HSE06-D3(BJ)//r2SCAN+rVV10 with a CCSD(T) cluster correction gives the etch step (*O)3SiF + HF(g) → (*O)2SiF2 + *OH (HF breaking the Si-O back bond; biaxially strained by +4%) on α-cristobalite SiO2(101) at a single-silanol coverage of 4.9 groups/nm² (1.76 nm² cell) (remark: not checked against measurements) a pre-reaction adsorption energy (negative = favorable) of -0.73 eV and an energy of the product state with respect to the non-interacting reactants of -0.23 eV.